Task: estimate the transition-state theory on optB88-vdW//r2SCAN+rVV10 result for the reaction O-[C3H9Si]* + TiI4 → O-TiI3* + [C3H9Si]I at a full inhibitor layer of (dimethylamino)trimethylsilane (bound by SiMe3(NMe2) + H* → SiC3H9* + C2H7N; 2.8 per nm²) on amorphous SiO₂ with 4.1×10¹⁴ OH/cm² (lateral cell area 1.45 nm², under 10 Pa of gas) (remark: not checked against measurements; one patch of a glass that a learned potential made; the slab has a lower form; with estimated vibrations).
Answer: log k (base 10, k in s⁻¹) for the surface reaction from the adsorbed state at 400 °C -5.6

Task: estimate the transition-state theory on rev-vdW-DF2//r2SCAN+rVV10 result for the reaction O-H* + HfCp(OMe)3 → O-Hf(OMe)3* + CpH (HfCp(OMe)3 = (cyclopentadienyl)trimethoxohafnium) at a full inhibitor layer of butanethiol (bound by BuSH + OH* → C4H9S* + H2O; 3.3 per nm²), less one molecule per cell, on amorphous HfO₂ with 6.7×10¹⁴ OH/cm² (lateral cell area 1.19 nm², under 10 Pa of gas) (remark: not checked against measurements; one patch of a glass that a learned potential made; with estimated vibrations).
Answer: log k (base 10, k in s⁻¹) for the surface reaction from the adsorbed state at 250 °C -1.6